{"compound": "dissociative electron ionisation of an isolated HfCl4(PH3) molecule giving neutral HfCl3(PH3), Cl⁺ and 2 outgoing electrons", "method": "B2GP-PLYP-D3(BJ)//ωB97X-D3(BJ)", "remark": "not checked against measurements", "Eth (thermochemical, 0 K) [eV]": 18.04}
{"compound": "gas-phase ion-pair formation e⁻ + SiH2(py) → SiH(py)⁺ + H⁻ + e⁻", "system": "py: pyridine", "method": "r2SCAN-D4//ωB97X-D3(BJ)", "remark": "not checked against measurements", "Eth (thermochemical, 0 K) [eV]": 8.49}